Computed values

Task: estimate the ωB97X-D3(BJ) result for the reactant complex of the gas-phase reaction CH3C(O)OH + cyclo[NHSiH2NHSiH2] → CH3C(O)OSiH2NHSiH2NH2 (singlet; second reactant: a molecular model of a silazane ring of two Si; surface modeled: silicon nitride).
Answer: r_Si–O (bond formed during the reaction) 2.73 Å and Mayer bond order of the Si–O bond formed in the reaction 0.09